formula  symmetry  case  functional  remark  lowest zone-center optical phonon frequency (negative if imaginary) [1/cm]
Pt-Mn-Fe compound Pt6Mn5Fe  C2/m  -  MACE-MPA-0 (machine-learned potential)  -  58.91
ZnHgSSe  P3m1  -3% biaxial strain in the (10-10) plane  Stillinger-Weber (force field)  -  67.44
Nb4Ga3  P6/mmm  -  PBEsol  -  82.82
V3MoN2  P3m1  -  PBEsol  -  85.23
lutetium palladium germanide (LuPd5Ge2)  Immm  -  PET-OMat-S (machine-learned potential)  -  42.79
strontium vanadium oxide (SrV10O15)  Cmce  under uniaxial strain of +1% in the [010] direction  r2SCAN  doubtful  40.11
lead tin selenide (PbSn4Se5)  I4/m  -  PET-OMat-S (machine-learned potential)  -  -39.11
HfCr3Al2C2  P3m1  -  PET-OMat-S (machine-learned potential)  -  80.27
Ta-Nb-Al compound Ta3Nb2Al6  Cmmm  -  PET-OMAD-S (machine-learned potential)  -  -44.44
tin arsenide (Sn3As4)  P-43m  -  r2SCAN  -  59.01
strontium hexafluorotitanate  R-3m  -  PBEsol  -  -31.51
hafnium zirconium vanadium nitride (Hf4ZrVN4)  Cm  -  MACE-MPA-0 (machine-learned potential)  -  84.49
Y-Ru-Hg compound YRu2Hg3  P6/mmm  -  PET-OMat-S (machine-learned potential)  -  -45.44
C10H12N2O8S2  P-1  at 1.5 GPa  PET-OMAD-S+D3(BJ) (machine-learned potential)  -  56.10
Ta-Rh-Ni compound Ta2RhNi8  C2/m  -  PBEsol  -  110.9
FeTa2Ga2  P4/mbm  -  PET-OMat-S (machine-learned potential)  -  -91.24